orthorhombic thallium niobium oxide TlNbO3 (space group Amm2, #38) by r²SCAN -> density ρ 8.19 g/cm^3, energy relative to competing phases 61 meV/atom, E_coh per atom 5.65 eV atom⁻¹
beta-K2SO4-type Ba2SiO4 by r²SCAN -> density ρ 5.44 g/cm^3, energy relative to competing phases -76 meV/atom, E_coh per atom 6.14 eV atom⁻¹ [measured: density 5.48 g/cm³ (Eu2+-activated phosphor)]